DFT results

Calculations on the point defect Ti_Nb (site 2 of 2) in NaLiNb2O6 [R3] (1 in 8) with MACE-MPA-0 (machine-learned potential) yield an energy of substitution of 0.64 eV.